Simulation summary

A Zn atom (bonded to 4 O; 3.97 Å from the defect) at interstitial H (charge -1; as a hydroxyl; nearest metals Ga at 2.3 Å, Zn at 2.4 Å, Zn at 2.7 Å, Ga at 2.8 Å and In at 2.9 Å) in amorphous InGaZnO4 of low density (5.53 g/cm³) was studied in DFT (r2SCAN) (remark: such values missed their lab check; a learned potential made the glass; metals trap two of the electrons, and in HSE06 such forms are almost never as stable as charge +1), where its quadrupole coupling C_Q of ⁶⁷Zn equals 18.0 MHz and its field-gradient asymmetry η equals 0.62.